DFT results

crystal & system & functional & remark & quadrupole coupling constant C_Q of ¹¹⁵In [MHz] & EFG tensor asymmetry \\
\hline
amorphous InGaZnO4 of low density (4.75 g/cm³) & In atom (neighbours O at 2.03, 2.10, 2.15 and 2.23 Å; H at 1.83 Å; nearest metal Ga at 2.96 Å; 1.83 Å from the defect) at an O vacancy holding one H (charge +1; as H on metal; the missing O was bonded to 3 In; nearest metals In at 1.9 Å, In at 2.1 Å, In at 2.1 Å, Zn at 3.2 Å and Zn at 3.4 Å) & HSE06 on r2SCAN geometries & such values missed their lab check, which had only other elements; a learned potential made the glass & 224 & 0.79 \\